Computed values

cubic yttrium hexaboride in Pm-3m, #221, La_Y center, site fraction 1/8; DFT (r2SCAN); N(E) within ~0.4 eV of EF: 0.120 states/eV per atom